According to r2SCAN+U, Ca<sub>2</sub>LaMoO<sub>6</sub> (space group P-1) has an electron density-of-states effective mass of 5.2 mₑ, an effective conduction band density of states (300 K) of 3e+20 per cm³, an energy distance to the next-lowest conduction band with the same spin orientation of 0.04 eV, an effective mass (holes) of 7.5 mₑ, an effective hole mass for density of states calculations of 9.9 mₑ and a hole effective density of states (Nv) at 300 K of 7.9e+20 per cm³.

At the r2SCAN+rVV10 level, C8H10I2 (space group C2/c) shows an electron density-of-states effective mass of 2.1 mₑ, an effective conduction band density of states (300 K) of 7.6e+19 per cm³, an energy offset of the second conduction band from the first of 0.19 eV, an effective mass (holes) of 4.0 mₑ, an effective hole mass for density of states calculations of 6.3 mₑ and a hole effective density of states (Nv) at 300 K of 4e+20 per cm³.

According to r2SCAN+U, BaLa3Mn4O10 (space group Cc) has an electron density-of-states effective mass of 4.2 mₑ, an effective conduction band density of states (300 K) of 2.2e+20 per cm³, an energy distance to the next-lowest conduction band with the same spin orientation of 0.00 eV, an effective mass (holes) of 0.49 mₑ, an effective hole mass for density of states calculations of 1.2 mₑ and a hole effective density of states (Nv) at 300 K of 3.3e+19 per cm³.

According to r2SCAN, CsRuP2O7 (space group C2) has an electron density-of-states effective mass of 9.9 mₑ, an effective conduction band density of states (300 K) of 7.9e+20 per cm³, an energy distance to the next-lowest conduction band with the same spin orientation of 1.46 eV, a ΔE from CBM to opposite-spin CBM of 1.03 eV, an effective mass (holes) of 9.6 mₑ and an effective hole mass for density of states calculations of 6.1 mₑ.

According to r2SCAN+rVV10, K3Tm2ScSe6 (space group C2/m) has an electron density-of-states effective mass of 1.6 mₑ, an effective conduction band density of states (300 K) of 4.9e+19 per cm³, an energy offset of the second conduction band from the first of 0.26 eV, an effective mass (holes) of 0.66 mₑ, an effective hole mass for density of states calculations of 1.3 mₑ and a hole effective density of states (Nv) at 300 K of 3.7e+19 per cm³.

According to r2SCAN, CsK<sub>2</sub>LaV<sub>2</sub>O<sub>8</sub> (space group P2<sub>1</sub>/m) has an electron density-of-states effective mass of 16 mₑ, an effective conduction band density of states (300 K) of 1.5e+21 per cm³, an energy offset of the second conduction band from the first of 0.00 eV, an effective mass (holes) of 11 mₑ, an effective hole mass for density of states calculations of 12 mₑ and a hole effective density of states (Nv) at 300 K of 1.1e+21 per cm³.

At the r2SCAN+rVV10 level, TlUSeS<sub>2</sub> (space group Pmmn) shows an electron density-of-states effective mass of 2.4 mₑ, an effective conduction band density of states (300 K) of 9.1e+19 per cm³, an energy distance to the next-lowest conduction band with the same spin orientation of 0.00 eV, a ΔE from CBM to opposite-spin CBM of 0.87 eV, an effective mass (holes) of 0.85 mₑ and an effective hole mass for density of states calculations of 2.7 mₑ.

At the r2SCAN+rVV10 level, C<sub>7</sub>H<sub>14</sub>N<sub>4</sub>O<sub>5</sub>S (space group P1) shows an electron density-of-states effective mass of 4.2 mₑ, an effective conduction band density of states (300 K) of 2.1e+20 per cm³, an energy offset of the second conduction band from the first of 0.36 eV, an effective mass (holes) of 14 mₑ, an effective hole mass for density of states calculations of 12 mₑ and a hole effective density of states (Nv) at 300 K of 1e+21 per cm³.

At the r2SCAN level, CeCuMgS<sub>3</sub> (space group P2<sub>1</sub>/m) shows an electron density-of-states effective mass of 0.45 mₑ, an effective conduction band density of states (300 K) of 7.5e+18 per cm³, an energy distance to the next-lowest conduction band with the same spin orientation of 0.24 eV, a ΔE from CBM to opposite-spin CBM of 0.22 eV, an effective mass (holes) of 10 mₑ and an effective hole mass for density of states calculations of 8.2 mₑ.

At the r2SCAN+U level, Sc2TiVO6 (space group R3) shows an electron density-of-states effective mass of 23 mₑ, an effective conduction band density of states (300 K) of 2.8e+21 per cm³, an energy distance to the next-lowest conduction band with the same spin orientation of 0.01 eV, an effective mass (holes) of 6.0 mₑ, an effective hole mass for density of states calculations of 8.2 mₑ and a hole effective density of states (Nv) at 300 K of 5.9e+20 per cm³.

According to r2SCAN, K<sub>2</sub>BaCe<sub>3</sub>O<sub>8</sub> (space group R3m) has an electron density-of-states effective mass of 25 mₑ, an effective conduction band density of states (300 K) of 3.1e+21 per cm³, an energy offset of the second conduction band from the first of 0.01 eV, an effective mass (holes) of 5.0 mₑ, an effective hole mass for density of states calculations of 12 mₑ and a hole effective density of states (Nv) at 300 K of 1e+21 per cm³.

At the r2SCAN level, β-VO(PO4) (space group Pnma) shows an electron density-of-states effective mass of 7.9 mₑ, an effective conduction band density of states (300 K) of 5.6e+20 per cm³, an energy offset of the second conduction band from the first of 0.01 eV, an effective mass (holes) of 3.1 mₑ, an effective hole mass for density of states calculations of 5.9 mₑ and a hole effective density of states (Nv) at 300 K of 3.6e+20 per cm³.

According to r2SCAN+rVV10, Rb2N2Se (space group C2/c) has an electron density-of-states effective mass of 2.9 mₑ, an effective conduction band density of states (300 K) of 1.2e+20 per cm³, an energy offset of the second conduction band from the first of 0.00 eV, an effective mass (holes) of 2.5 mₑ, an effective hole mass for density of states calculations of 5.9 mₑ and a hole effective density of states (Nv) at 300 K of 3.6e+20 per cm³.

At the r2SCAN+rVV10 level, C<sub>15</sub>H<sub>12</sub>N<sub>2</sub>O<sub>4</sub>S (space group P-1) shows an electron density-of-states effective mass of 12 mₑ, an effective conduction band density of states (300 K) of 1.1e+21 per cm³, an energy offset of the second conduction band from the first of 0.00 eV, an effective mass (holes) of 2.9 mₑ, an effective hole mass for density of states calculations of 4.3 mₑ and a hole effective density of states (Nv) at 300 K of 2.2e+20 per cm³.

According to r2SCAN, BaSrHgSn (space group F-43m) has an electron density-of-states effective mass of 0.93 mₑ, an effective conduction band density of states (300 K) of 2.3e+19 per cm³, an energy offset of the second conduction band from the first of 0.87 eV, an effective mass (holes) of 0.24 mₑ, an effective hole mass for density of states calculations of 1.4 mₑ and a hole effective density of states (Nv) at 300 K of 4e+19 per cm³.

According to r2SCAN+U, BaCoF<sub>5</sub> (space group C2/m) has an electron density-of-states effective mass of 32 mₑ, an effective conduction band density of states (300 K) of 4.6e+21 per cm³, an energy distance to the next-lowest conduction band with the same spin orientation of 0.15 eV, an effective mass (holes) of 13 mₑ, an effective hole mass for density of states calculations of 19 mₑ and a hole effective density of states (Nv) at 300 K of 2.1e+21 per cm³.

According to r2SCAN, CsK(H<sub>6</sub>TeO<sub>6</sub>)(SO<sub>4</sub>) (space group P2<sub>1</sub>/c) has an electron density-of-states effective mass of 0.98 mₑ, an effective conduction band density of states (300 K) of 2.4e+19 per cm³, an energy offset of the second conduction band from the first of 0.24 eV, an effective hole mass for density of states calculations of 34 mₑ, a hole effective density of states (Nv) at 300 K of 4.9e+21 per cm³ and an energy separation between the two highest valence bands of 0.00 eV.

At the r2SCAN+rVV10 level, C<sub>5</sub>H<sub>7</sub>I<sub>3</sub>N<sub>2</sub> (space group P-1) shows an electron density-of-states effective mass of 4.7 mₑ, an effective conduction band density of states (300 K) of 2.5e+20 per cm³, an energy offset of the second conduction band from the first of 0.33 eV, an effective mass (holes) of 3.0 mₑ, an effective hole mass for density of states calculations of 5.3 mₑ and a hole effective density of states (Nv) at 300 K of 3e+20 per cm³.

According to r2SCAN, Li2AgRhBr6 (space group R3) has an electron density-of-states effective mass of 5.1 mₑ, an effective conduction band density of states (300 K) of 2.9e+20 per cm³, an energy offset of the second conduction band from the first of 0.26 eV, an effective mass (holes) of 6.6 mₑ, an effective hole mass for density of states calculations of 14 mₑ and a hole effective density of states (Nv) at 300 K of 1.4e+21 per cm³.

According to r2SCAN, Na<sub>4</sub>LiNp<sub>3</sub>N<sub>8</sub> (space group R-3m) has an electron density-of-states effective mass of 30 mₑ, an effective conduction band density of states (300 K) of 4.1e+21 per cm³, an energy distance to the next-lowest conduction band with the same spin orientation of 0.00 eV, an effective mass (holes) of 3.1 mₑ, an effective hole mass for density of states calculations of 3.1 mₑ and a hole effective density of states (Nv) at 300 K of 1.3e+20 per cm³.

At the r2SCAN level, Rb<sub>2</sub>Ti<sub>4</sub>H<sub>3</sub>F<sub>21</sub> (space group P-1) shows an electron density-of-states effective mass of 33 mₑ, an effective conduction band density of states (300 K) of 4.7e+21 per cm³, an energy offset of the second conduction band from the first of 0.00 eV, an effective hole mass for density of states calculations of 16 mₑ, a hole effective density of states (Nv) at 300 K of 1.7e+21 per cm³ and an energy separation between the two highest valence bands of 0.05 eV.

According to r2SCAN, Sr<sub>3</sub>SeO<sub>6</sub> (space group Cc) has an electron density-of-states effective mass of 0.63 mₑ, an effective conduction band density of states (300 K) of 1.3e+19 per cm³, an energy offset of the second conduction band from the first of 0.46 eV, an effective mass (holes) of 25 mₑ, an effective hole mass for density of states calculations of 8.5 mₑ and a hole effective density of states (Nv) at 300 K of 6.2e+20 per cm³.

At the r2SCAN level, Fr<sub>2</sub>Li<sub>2</sub>GeO<sub>4</sub> (space group P-1) shows an electron density-of-states effective mass of 0.34 mₑ, an effective conduction band density of states (300 K) of 5e+18 per cm³, an energy offset of the second conduction band from the first of 1.57 eV, an effective mass (holes) of 5.0 mₑ, an effective hole mass for density of states calculations of 5.3 mₑ and a hole effective density of states (Nv) at 300 K of 3e+20 per cm³.

According to r2SCAN+rVV10, In<sub>2</sub>VTe<sub>4</sub> (space group P-3m1) has an electron density-of-states effective mass of 0.81 mₑ, an effective conduction band density of states (300 K) of 1.8e+19 per cm³, an energy distance to the next-lowest conduction band with the same spin orientation of 0.02 eV, an effective mass (holes) of 4.3 mₑ, an effective hole mass for density of states calculations of 10 mₑ and a hole effective density of states (Nv) at 300 K of 8e+20 per cm³.